At the PBEsol ΔSCF on r2SCAN+rVV10 geometries level, a surface Co atom (bonded to 9 Co, and to C of the adsorbate; level with the adsorbate-free surface's top heavy atom; one of 6 alike) beside reacted Mo(CO)6 (split into C5MoO5 (on Co) and CO (on Co)) on bare Co(0001) surface (1.19 nm⁻² coverage) (remark: its lab check passed, but had no case like this; its calibration, in a metal, may not carry over; other products may be lower; about the mean of a spin-split line) shows a Co 2p3/2 BE (vs. EF, one-point calibration to experiment) of 778.18 eV. At the r2SCAN ΔSCF on r2SCAN+rVV10 geometries level, a Co atom (bonded to 3 C and N, and to Si of the surface) of intact adsorbed Co(CO)3(NO) on clean CoSi₂(111) surface with Si–Co–Si trilayer termination (0.91 nm⁻² coverage) (remark: its lab check passed, but had no case like this; its calibration, in a metal, may not carry over; at best metastable, as a reacted form is lower; less sure for a transition metal in a compound) shows a Co 2p3/2 BE (vs. EF, one-point calibration to experiment) of 779.84 eV. At the r2SCAN ΔSCF on r2SCAN+rVV10 geometries level, a Co atom (in C10H10Co2O4; bonded to 3 C and Co, and to 4 Ir of the surface) of reacted dicobalt hexacarbonyl tert-butylacetylene (split into C10H10Co2O4 (on Ir), CO (on Ir and O) and CO2 (with O from the slab, with no bond to the surface)) on Ir(111)-(2×2)-O (θ = 1/4, fcc sites) (0.98 nm⁻² coverage) (remark: its lab check passed, but had no case like this; its calibration, in a metal, may not carry over; other products may be lower; less sure for a transition metal in a compound) shows a Co 2p3/2 BE (vs. EF, one-point calibration to experiment) of 778.91 eV.